Ni1 Pt3 (space group P4/mmm) by r2SCAN -> shear elastic modulus 95 GPa, Young's modulus E 254 GPa
W6MoReSi16 (space group Pmma) by r2SCAN -> shear elastic modulus 197 GPa, Young's modulus E 461 GPa
As2 Mg1 Si1 (space group Pna2_1) by r2SCAN -> shear elastic modulus 32 GPa, Young's modulus E 82 GPa
Be2 Mg1 O8 P2 (space group P-3c1) by r2SCAN -> shear elastic modulus 35 GPa, Young's modulus E 96 GPa